Computed values

| Compound | Space group | Case | Functional | Remark | Result |
|---|---|---|---|---|---|
| Ag₄Cu (001) | C2/m, no. 12 | 11.4 Å film | DFT-r2SCAN | - | γ_surf 1.08 J m⁻² |
| Mg₂Cd₃ZnSe₆ | Cm, no. 8 | neutral Mg-site vacancy (site 2 of 2), 36-atom cell | DFT-PBEsol | doubtful: the moment doesn't fit the electron count, so bands are partly filled on this k-mesh | net spin magnetisation per cell 0.995 μB; max. atomic spin moment m_s 0.124 μB |
| Sr₅Ta₃SbO₁₅ | P3m1, no. 156 | - | DFT-HSE06 | - | formation energy per atom -2.90 eV/atom |
| Ga₂GeSe (110) | I-42d, no. 122 | 4.0 Å film | vdW-DF-cx | - | valence band maximum below the vacuum level 5.11 eV |
| Nb3SiN | Cmcm | (110) surface, 12.5 Å film | DFT-HSE06 | doubtful: it includes the strain energy of another functional's geometry | γ_surf 2.55 J m⁻² |
| Ag₂PdSn (11-20) | P-6m2, no. 187 | 4.5 Å film | DFT-PBEsol | - | γ_surf 0.86 J m⁻² |
| K₂CaSn₂S₄ (100) | C2/m, no. 12 | 19.5 Å film | DFT-r2SCAN | - | γ_surf 0.29 J m⁻² |
| Nb₆SnPb | Pm-3, no. 200 | - | DFT-PBEsol | - | formation energy per atom -0.08 eV/atom |